Simulation summary

Q: What does r²SCAN give for Ge substituting for Al in MnAlF5 (space group Cmcm) (1 in 6) (remark: doubtful: the run may have ended in a false, metastable or unconverged electronic or spin state)?
A: The theoretical maximum gap around the Fermi energy is 1.476 eV and the theoretical E_LUMO − E_HOMO is 0.509 eV.

Q: What does r²SCAN give for barium replacing strontium (16-fold site) in tetragonal P2 Pd5 Sr2 (space group P4/mmm) (1 of 8 replaced)?
A: The ΔE_sub is 0.63 eV.

Task: estimate the HSE result for ytterbium replacing silicon (site 1 of 2) in keatite (SiO2) (1 of 12 replaced).
Answer: theoretical E_LUMO − E_HOMO 0.000 eV, total magnetic moment per cell 2 Bohr magnetons and maximum atom-resolved spin moment 0.999 Bohr magnetons

Q: What does r²SCAN give for neutral chromium on the zirconium site in monoclinic Cr1 N6 Ti3 Zr2 (space group C2/m) (supercell of 24 atoms)?
A: The DOS within ~0.4 eV of E_F is 0.402 states/eV per atom, the spin polarization near E_F is -5.31 %, the total magnetic moment per cell is 5.753 Bohr magnetons and the maximum atom-resolved spin moment is 2.495 Bohr magnetons.

Task: estimate the r²SCAN result for Sr9LaPd4In2 (space group P1) (close pair) (remark: doubtful: the reference from which the result counts may be unsound).
Answer: defect–defect interaction energy (negative if attractive) 0.080 eV

Q: What does HSE give for monoclinic ordered CdS0.625Te0.375 (space group Cm)?
A: The theoretical maximum gap around the Fermi energy is 0.803 eV and the theoretical E_LUMO − E_HOMO is 0.803 eV.

Task: estimate the rVV10 result for a 2D sheet of monoclinic Hf1 Se4 Te1 (space group C2/m) (3 ML).
Answer: effective mass of electrons 0.12 m₀

Task: estimate the GGA-PBEsol result for orthorhombic Co6 Nb1 W1 (space group Pmm2).
Answer: DOS within ~0.4 eV of E_F 1.103 states/eV per atom, spin polarization near E_F -11.26 % and maximum atom-resolved spin moment 0.642 Bohr magnetons

Q: What does GGA-PBEsol give for tetragonal O5 V1 W1 (space group P4/n)?
A: The reflectance R at λ = 589 nm is 19.21 %, the refractive index at 589 nm is 2.480, the absorption index k at 589 nm is 0.409, the refractive index at 193 nm is 1.559 and the absorption index k at 193 nm is 1.200.

Task: estimate the PET-OMat-S (machine-learned potential) result for orthorhombic Ni2 Si3 W1 (space group Pmc21).
Answer: V/N 13.0 Å³/atom

Q: What does optB88-vdW give for a neutral Ga-on-Sn antisite in Mg5GaSn (space group P4/mmm) (28-atom cell, from the pure elements) (remark: doubtful: it includes the strain energy of another functional's geometry)?
A: The E_f is 0.11 eV.

Q: What does HSE give for the (0 0 1) surface of monoclinic Cl4 Fe1 K1 (space group P21/c) (9.7 Å thick film)?
A: The theoretical E_gap is 3.64 eV.